Calculated properties

Crystal	Symmetry	System	Method	Remark	Result
a free-standing (101) film of 8 cation layers cut from polar orthorhombic (Pca21) HfO2	-	polar axis c, 1×2 cell, with 1 × (O²⁻ added on the positive face and O²⁻ taken off on the negative face) per 73 Å² cell	r2SCAN on r2SCAN+rVV10 geometries	not checked against measurements; the bare film is only metastable	energy change from the bare film (per pair of charges put on the faces, negative if favorable) -1.759 eV
substitutionally Hf-doped Zn<sub>2</sub>SnO<sub>4</sub> (P<sub>4122</sub>) (12.5% of Zn sites, 3.1×10²¹ cm⁻³)	-	neutral dopant in a periodic supercell, site coordinated by 6 O, undoped r2SCAN lattice parameters, site symmetry 1, without SOC	HSE06 on r2SCAN geometries	not checked against measurements	theoretical band gap of the undoped host 3.228 eV
Al7BN8	Cm	Ag on B's site, an ordered alloy, with the pure elements as reservoirs	HSE06	not checked against measurements	formation energy with Fermi level in mid gap 3.27 eV; most stable charge with Fermi level in mid gap -2 e; formation energy with Fermi level at valence band top (charge +1) 4.72 eV; formation energy with Fermi level at valence band top (charge 0) 5.28 eV; formation energy with Fermi level at valence band top (charge -1) 6.39 eV; formation energy with Fermi level at valence band top (charge -2) 8.31 eV
O vacancy in the interfacial region of orthorhombic HfO<sub>2</sub>(100) on amorphous SiO<sub>2</sub>	-	distance into orthorhombic HfO<sub>2</sub> from interface 1: 4.5 Å, site with 3 Hf bonds	HISS	one site in one model; a nearby site is lower; a lower state of another sort isn't counted; the same calculation in HSE06 missed its lab check	effective correlation energy U (charge +1) 0.27 eV